* zinc-blende GeSi in F-43m, Nb on Ge's site, ordered model, charge -1, 2 unpaired electrons, no free-carrier scattering, 1e20 defects/cm³: PBEsol (partly with r2SCAN force constants) + T-matrix and Boltzmann transport (remark: the same calculation in r2SCAN missed its lab check on dopants that give free carriers; leaves out scattering by the defect's spin or reorientation; from a small supercell, whose images affect the defect strongly; the real, disordered material conducts heat much less well) relative lowering of the 300 K lattice thermal conductivity 61 %, increase in thermal resistivity at 300 K 15 m K/kW
* wurtzite AlN, gallium-on-aluminum substitution (GaAl), isotropic average, with 1e20 neutral defects per cm³: r2SCAN + T-matrix and Boltzmann transport (remark: this method missed its lab check) relative lowering of the 300 K lattice thermal conductivity 47 %, increase in thermal resistivity at 300 K 2.5 m K/kW
* MgO in Fm-3m, Mn on Mg's site, charge +2, 3 unpaired electrons, no free-carrier scattering, 1e20 defects/cm³: r2SCAN + T-matrix and Boltzmann transport (remark: this method missed its lab check on dopants that give free carriers; the defect's scattering is probably a little low; leaves out scattering by the defect's spin or reorientation) relative lowering of the 300 K lattice thermal conductivity 17 %, increase in thermal resistivity at 300 K 3.9 m K/kW
* diamond (C), substitutional indium dopant (InC), charge state -1, free-carrier scattering neglected, defect concentration 1 × 10²⁰ cm⁻³: r2SCAN + T-matrix and Boltzmann transport (remark: this method missed its lab check on dopants that give free carriers) relative lowering of the 300 K lattice thermal conductivity 80 %, increase in thermal resistivity at 300 K 1.7 m K/kW
* 3C-SiC in F-43m, Ga on C's site, charge +2, 3 unpaired electrons, no free-carrier scattering, 1e20 defects/cm³: PBEsol (partly with r2SCAN force constants) + T-matrix and Boltzmann transport (remark: the same calculation in r2SCAN missed its lab check on dopants that give free carriers; the defect's scattering is probably a little low; leaves out scattering by the defect's spin or reorientation; may not be converged in the phonon mesh; from a small supercell, whose images affect the defect strongly) relative lowering of the 300 K lattice thermal conductivity 61 %, increase in thermal resistivity at 300 K 3.2 m K/kW
* β-Si3N4, niobium-on-silicon substitution (NbSi), q = +1, defect density 1×10²⁰ cm⁻³, without phonon-carrier scattering, orientational average: PBEsol (partly with r2SCAN force constants) + T-matrix and Boltzmann transport (remark: the same calculation in r2SCAN missed its lab check on dopants that give free carriers; the defect's scattering is probably a little low; may not be converged in the phonon mesh; this method makes the pure crystal's conductivity far too high; a defect's relative effect may be much too large) relative lowering of the 300 K lattice thermal conductivity 61 %
* α-Al2O3 in R-3c, Ge on Al's site, charge +1, no free-carrier scattering, 1e20 defects/cm³, averaged over directions: PBEsol (partly with r2SCAN force constants) + T-matrix and Boltzmann transport (remark: the same calculation in r2SCAN missed its lab check on dopants that give free carriers; the defect's scattering is probably a little low) relative lowering of the 300 K lattice thermal conductivity 13 %, increase in thermal resistivity at 300 K 4.1 m K/kW
* zinc-blende GaP in F-43m, #216, indium-on-gallium substitution (InGa), neutral point defects, number density 1·10²⁰ cm⁻³: PBEsol (partly with r2SCAN force constants) + T-matrix and Boltzmann transport (remark: the same calculation in r2SCAN missed its lab check) relative lowering of the 300 K lattice thermal conductivity 50 %, increase in thermal resistivity at 300 K 10 m K/kW
* c-Si, substitutional tantalum dopant (TaSi), q = -1, S = 2/2, without phonon–carrier scattering, n_def = 1×10²⁰ cm⁻³: HSE06 (partly with r2SCAN force constants) + T-matrix and Boltzmann transport (remark: the same calculation in r2SCAN missed its lab check on dopants that give free carriers; leaves out scattering by the defect's spin or reorientation; from a small supercell, whose images affect the defect strongly) relative lowering of the 300 K lattice thermal conductivity 68 %, increase in thermal resistivity at 300 K 12 m K/kW
* zinc-blende InP in F-43m, #216, gadolinium-on-indium substitution (GdIn), neutral point defects, number density 1·10²⁰ cm⁻³: HSE06 (partly with r2SCAN force constants) + T-matrix and Boltzmann transport (remark: the same calculation in r2SCAN missed its lab check) relative lowering of the 300 K lattice thermal conductivity 63 %, increase in thermal resistivity at 300 K 23 m K/kW
* zinc-blende GaSb in F-43m, #216, carbon-on-antimony substitution (CSb), charge state -1, free-carrier scattering neglected, defect concentration 1 × 10²⁰ cm⁻³: r2SCAN + T-matrix and Boltzmann transport (remark: this method missed its lab check on dopants that give free carriers; the defect's scattering is probably a little low) relative lowering of the 300 K lattice thermal conductivity 40 %, increase in thermal resistivity at 300 K 19 m K/kW
* alpha-Ga2O3 in R-3c, As on O's site, charge -1, no free-carrier scattering, 1e20 defects/cm³, averaged over directions: r2SCAN + T-matrix and Boltzmann transport (remark: this method missed its lab check on dopants that give free carriers; the defect's scattering is probably a little low) relative lowering of the 300 K lattice thermal conductivity 30 %, increase in thermal resistivity at 300 K 27 m K/kW